First-principles data

According to r²SCAN+U, the (100) surface of MnSn2O6 (Pbcn) has an E_surf of 1.75 J/m^2. According to r²SCAN, hexagonal CoTe (P63/mmc) has a calculated density of 8.30 g/cm^3, a formation energy with respect to competing phases of 86 meV per atom, a crystal binding energy relative to isolated atoms of 3.54 eV/atom and an electronic DOS g(EF) of 0.31 per eV per atom. Measurements on it find a density of 8.77 g/cm³ (B8). According to Boltzmann equation in the hybrid HSE06, monoclinic BaCuF7In (C2/c) (remark: without scattering by spins) has a lattice thermal conductivity anisotropy ratio κ_max/κ_min at 300 K (BTE, HSE06) of 2.07, a LTC in the most thermally resistive direction at 300 K from the phonon Boltzmann equation at the HSE06 level of 0.83 W/(m·K) and a HSE06 lattice thermal conductivity κ_lat at 300 K, averaged over x, y and z of 1.3 W/(m·K). According to Ziman's formula (on r²SCAN's electron-phonon coupling, with PBEsol's spin-orbit correction), PdSbSe (P213) has a temperature coefficient of the phonon-limited resistivity at 300 K (r2SCAN, with any spin-orbit correction) of 0.355 % per K. According to r²SCAN, orthorhombic BaIn2 (Imma) has a modulus of elasticity in shear of 25 GPa and a Young's modulus of elasticity of 60 GPa. According to r²SCAN, orthorhombic As4Pt4Sr3 (Pmmm) has a cell volume per atom of 21.6 Å3/atom. At the r²SCAN level, orthorhombic AgLaPt3Y3 (Pmm2) shows a calculated density of 9.69 g/cm^3, a formation energy with respect to competing phases of 32 meV per atom and an electronic DOS g(EF) of 0.68 per eV per atom. According to r²SCAN, a (11-20) slab of trigonal CoGaMn (P3m1) has an E_surf of 1.71 J/m^2. According to HSE, pyrochlore Ca2O7Sb2 has a largest principal value of the lattice thermal conductivity tensor at 300 K (HSE06, phonon BTE) of 11.04 W/(m·K). At the perturbation theory (r²SCAN) level, zinc-blende CdS (temperature: 300, bands: hse06, carriers: holes, doping: 19) shows a high-frequency dielectric constant ε∞ used in the AMSET calculation of 5.5. At the r²SCAN level, Mg4HgSe5 (R3m) shows a magnetic moment per atom of 0.00 μB/atom. At the HSE06, on the structure from r²SCAN, of the electrons alone, at long wavelengths level, orthorhombic Al2O4Sn (Ama2) shows an optical birefringence from the HSE06 hybrid functional of 0.089 and a n (HSE06) of 1.835.